Relaxed structures from a DFT study of P on Zn's site in MgZn3Se4 (P-43m)

They can include metastable forms and reference structures, such as a clean host or a free molecule. Learned potentials proposed many of the starting structures, and made any amorphous part.

A periodic cell (Mg6PSe24Zn17, net moment 1 μB), relaxed in r2SCAN:
48
Lattice="-5.7376 -5.7376 5.7376 -5.7376 5.7376 5.7376 -5.7376 0 -11.4751" pbc="T T T"
Se -7.254 -1.478 -9.956
Zn -8.645 0.003 -8.529
Se -7.222 1.479 -7.243
Se -10.031 -1.5 -7.145
Zn -8.528 -2.874 -5.774
Mg -5.781 0.028 -5.786
Zn -8.633 2.782 -5.778
Se -9.845 -4.369 -4.297
Se -7.183 -1.473 -4.273
Se -10.03 1.433 -4.252
Se -4.283 1.422 -4.255
P -11.072 -2.54 -3.203
Zn -8.546 0.033 -2.89
Zn -11.475 2.86 -2.878
Zn -5.738 2.855 -2.888
Zn -2.886 -0.033 -2.838
Se -7.188 -4.296 -1.455
Se -12.931 1.427 -1.501
Se -7.189 1.48 -1.456
Se -4.285 -1.495 -1.447
Se -9.841 -1.447 -1.384
Se -10.017 4.242 -1.45
Mg -11.5 -0.04 -0.001
Mg -5.76 -0.026 0.016
Zn -8.616 2.85 0.019
Zn -8.542 -2.962 0.1
Mg -0.064 -0.006 0.058
Se -12.954 -1.54 1.435
Se -7.223 -1.465 1.519
Se -10.028 1.444 1.462
Se -4.318 1.438 1.496
Se -7.228 4.254 1.488
Zn -5.785 -2.854 2.935
Zn -14.263 -0.121 2.935
Zn -8.629 0.01 2.899
Zn -11.473 2.858 2.871
Zn -5.758 2.862 2.888
Se -10.059 -1.468 4.243
Se -7.252 -4.277 4.309
Se -7.223 1.471 4.287
Se -4.332 4.267 4.327
Zn -8.72 -2.897 5.725
Mg -11.477 -0.023 5.772
Mg -5.792 -0.032 5.777
Zn -8.617 2.851 5.767
Se -7.459 -1.363 7.124
Se -10.084 1.513 7.236
Zn -8.743 0.027 8.648

A periodic cell (Mg6PSe24Zn17, net moment 1 μB), relaxed in r2SCAN:
48
Lattice="-5.7376 -5.7376 5.7376 -5.7376 5.7376 5.7376 -5.7376 0 -11.4751" pbc="T T T"
Se -7.436 1.356 -7.119
Zn -8.543 -2.798 -5.82
Mg -5.745 0.048 -5.785
Zn -8.727 2.895 -5.737
Se -9.858 -4.316 -4.343
Se -7.174 -1.45 -4.297
Se -10.074 1.476 -4.268
Se -12.967 -1.49 -4.244
Zn -8.545 0.088 -2.969
Zn -2.886 -0.004 -2.884
Zn -11.494 2.908 -2.877
P -11.091 -3.186 -2.547
Se -7.196 -4.267 -1.481
Se -4.283 -1.465 -1.481
Se -12.952 1.482 -1.517
Se -7.192 1.512 -1.503
Se -10.008 4.293 -1.492
Se -9.835 -1.375 -1.438
Zn -8.538 -2.875 0.045
Mg -11.499 0.013 -0.045
Mg -5.754 0.017 -0.027
Zn -8.62 2.878 -0.022
Se -10.001 -4.251 1.444
Se -12.93 -1.501 1.409
Se -10.016 1.467 1.435
Se -4.324 1.503 1.435
Se -7.228 4.279 1.448
Se -7.181 -1.444 1.486
Se -1.502 -1.436 1.474
Zn -11.447 -2.844 2.84
Zn -3.001 -0.015 2.833
Zn -5.763 -2.895 2.875
Zn -14.265 -0.059 2.865
Zn -8.606 0.017 2.858
Zn -11.47 2.868 2.851
Zn -5.761 2.888 2.871
Se -10.017 -1.44 4.24
Se -7.264 -4.252 4.256
Se -4.335 -1.486 4.282
Se -7.218 1.486 4.26
Mg -5.798 -5.692 5.732
Mg -11.472 0.004 5.734
Zn -8.607 2.88 5.724
Zn -8.617 -2.803 5.751
Mg -5.818 -0.023 5.763
Se -10.027 1.498 7.189
Zn -8.621 -0.013 8.537
Se -10.063 -1.408 10.002
